Calculated properties

Task: estimate the r2SCAN result for a neutral tellurium-site vacancy in CdGa2Se2Te2 (C2) (35 atoms/cell).
Answer: mean outward relaxation of the nearest neighbours around the defect -0.207 Å and maximum host-atom displacement 0.737 Å

Task: estimate the r2SCAN result for a neutral germanium-on-copper antisite (site 2 of 2) in Cu3GeLa2 (Fmmm) (36 atoms/cell).
Answer: mean outward relaxation of the nearest neighbours around the defect 0.003 Å and maximum host-atom displacement 0.047 Å

Task: estimate the r2SCAN result for a neutral niobium-site vacancy in Ge2NbSb2V (P4mm) (24 atoms/cell).
Answer: mean outward relaxation of the nearest neighbours around the defect -0.032 Å and maximum host-atom displacement 0.077 Å

Q: What does r2SCAN give for a neutral indium-site vacancy in AlGaIn2N4 (Amm2) (32 atoms/cell)?
A: The mean outward relaxation of the nearest neighbours around the defect is 0.153 Å and the maximum host-atom displacement is 0.216 Å.

Q: What does r2SCAN give for a neutral Sn vacancy (4-fold site) in PdAu3In3Sn3 (P3m1) (30-atom cell)?
A: The mean outward relaxation of the nearest neighbours around the defect is 0.052 Å and the maximum host-atom displacement is 0.205 Å.

Q: What does HSE06 give for a neutral germanium-site vacancy (site 2 of 3) in BaSi2-type strontium digermanide (24 atoms/cell)?
A: The mean outward relaxation of the nearest neighbours around the defect is -0.087 Å and the maximum host-atom displacement is 0.169 Å.

Task: estimate the r2SCAN result for a neutral germanium-site vacancy (site 1 of 4) in Ge4Si5Sn3 (P1) (24 atoms/cell).
Answer: mean outward relaxation of the nearest neighbours around the defect -0.594 Å and maximum host-atom displacement 1.935 Å

Task: estimate the r2SCAN result for a neutral indium-on-barium antisite in BaCrF6In (P3m1) (54 atoms/cell).
Answer: mean outward relaxation of the nearest neighbours around the defect 0.126 Å and maximum host-atom displacement 0.305 Å

Q: What does r2SCAN give for a neutral yttrium-on-aluminum antisite (site 2 of 2) in Al4ScY5 (P4/mmm) (40 atoms/cell)?
A: The mean outward relaxation of the nearest neighbours around the defect is 0.117 Å and the maximum host-atom displacement is 0.182 Å.

Q: What does r2SCAN give for a neutral lanthanum-site vacancy (site 1 of 2) in BaLa5S8 (I-4) (28 atoms/cell)?
A: The mean outward relaxation of the nearest neighbours around the defect is 0.146 Å and the maximum host-atom displacement is 0.172 Å.

Task: estimate the r2SCAN result for a neutral aluminum-on-copper antisite in C16 Al2Cu (24 atoms/cell).
Answer: mean outward relaxation of the nearest neighbours around the defect 0.063 Å and maximum host-atom displacement 0.091 Å

Task: estimate the r2SCAN result for a neutral Nb vacancy in NbW7 (R-3m) (32-atom cell).
Answer: mean outward relaxation of the nearest neighbours around the defect -0.042 Å and maximum host-atom displacement 0.088 Å

Q: What does r2SCAN give for a neutral hafnium-site vacancy in CrHf2Rh (P4/mmm) (32 atoms/cell)?
A: The mean outward relaxation of the nearest neighbours around the defect is 0.008 Å and the maximum host-atom displacement is 0.104 Å.

Task: estimate the r2SCAN result for a neutral Cu-on-Hf antisite in Cu2HfAs2 (P-3m1) (30-atom cell).
Answer: mean outward relaxation of the nearest neighbours around the defect -0.078 Å and maximum host-atom displacement 0.078 Å

Task: estimate the r2SCAN result for a neutral nitrogen-site vacancy in AlHf2N MAX phase (P63/mmc) (32 atoms/cell).
Answer: mean outward relaxation of the nearest neighbours around the defect 0.042 Å and maximum host-atom displacement 0.044 Å

Q: What does r2SCAN+rVV10 give for a neutral W vacancy (site 1 of 2) in WMoS2Te2 (Pm) (24-atom cell)?
A: The mean outward relaxation of the nearest neighbours around the defect is -0.021 Å and the maximum host-atom displacement is 0.289 Å.

Q: What does PBEsol give for a neutral tin-site vacancy (site 1 of 2) in Ge3Si2Sn (Pm) (24 atoms/cell)?
A: The mean outward relaxation of the nearest neighbours around the defect is -0.333 Å and the maximum host-atom displacement is 0.634 Å.

Task: estimate the r2SCAN result for a neutral aluminum-site vacancy (next to 8 Al, 2 Nb and 2 Ti) in Al6NbTi (C2/m) (24 atoms/cell).
Answer: mean outward relaxation of the nearest neighbours around the defect -0.012 Å and maximum host-atom displacement 0.066 Å

Task: estimate the r2SCAN result for a neutral polonium-on-magnesium antisite in In2MgPo4 (I-4) (35 atoms/cell).
Answer: mean outward relaxation of the nearest neighbours around the defect 0.279 Å and maximum host-atom displacement 0.292 Å

Task: estimate the r2SCAN result for a neutral iridium-site vacancy in CoIr4 (C2/m) (30 atoms/cell).
Answer: mean outward relaxation of the nearest neighbours around the defect -0.028 Å and maximum host-atom displacement 0.080 Å

Q: What does r2SCAN give for a neutral Ge-on-Ru antisite in Ru2GeSi (Fm-3m) (32-atom cell)?
A: The mean outward relaxation of the nearest neighbours around the defect is 0.068 Å and the maximum host-atom displacement is 0.081 Å.

Q: What does PBEsol give for a neutral S vacancy (site 1 of 6) in Hg4S3Se (P3m1) (48-atom cell)?
A: The mean outward relaxation of the nearest neighbours around the defect is -0.076 Å and the maximum host-atom displacement is 1.160 Å.

Task: estimate the r2SCAN result for a neutral Pt vacancy in Ca3YPt4 (I4/mmm) (32-atom cell).
Answer: mean outward relaxation of the nearest neighbours around the defect 0.014 Å and maximum host-atom displacement 0.077 Å

Task: estimate the r2SCAN result for a neutral gold-site vacancy in Au2SnTi (P4/mmm) (32 atoms/cell).
Answer: mean outward relaxation of the nearest neighbours around the defect -0.049 Å and maximum host-atom displacement 0.135 Å

Task: estimate the r2SCAN result for a neutral carbon-on-nitrogen antisite in C3NTi3V (R3m) (32 atoms/cell).
Answer: mean outward relaxation of the nearest neighbours around the defect -0.007 Å and maximum host-atom displacement 0.014 Å

Task: estimate the r2SCAN+rVV10 result for a neutral germanium-on-sulfur antisite (site 5 of 7) in Bi4GeS7 (Cm) (36 atoms/cell).
Answer: mean outward relaxation of the nearest neighbours around the defect -0.014 Å and maximum host-atom displacement 0.323 Å

Task: estimate the r2SCAN result for a neutral carbon-site vacancy (next to 3 Ta and 3 Ti) in C5Ta2Ti3 (R-3m) (40 atoms/cell).
Answer: mean outward relaxation of the nearest neighbours around the defect 0.063 Å and maximum host-atom displacement 0.070 Å

Q: What does r2SCAN give for a neutral sulfur-site vacancy (site 2 of 3) in BS4SrY (P21/m) (28 atoms/cell)?
A: The mean outward relaxation of the nearest neighbours around the defect is -0.095 Å and the maximum host-atom displacement is 0.246 Å.

Task: estimate the r2SCAN result for a neutral Ir vacancy in CaMg4Ir (Pmma) (24-atom cell).
Answer: mean outward relaxation of the nearest neighbours around the defect 0.077 Å and maximum host-atom displacement 0.153 Å

Q: What does r2SCAN give for a neutral Se vacancy (site 2 of 7) in MgZn6Se7 (R3m) (42-atom cell)?
A: The mean outward relaxation of the nearest neighbours around the defect is -0.098 Å and the maximum host-atom displacement is 0.881 Å.

Q: What does PBEsol give for a neutral silicon-site vacancy (site 2 of 2) in NpSi3 (P4/mmm) (32 atoms/cell)?
A: The mean outward relaxation of the nearest neighbours around the defect is -0.025 Å and the maximum host-atom displacement is 0.048 Å.

Task: estimate the r2SCAN result for a neutral gallium-on-phosphorus antisite (site 3 of 8) in AlGa3P4 (P3m1) (48 atoms/cell).
Answer: mean outward relaxation of the nearest neighbours around the defect 0.071 Å and maximum host-atom displacement 0.115 Å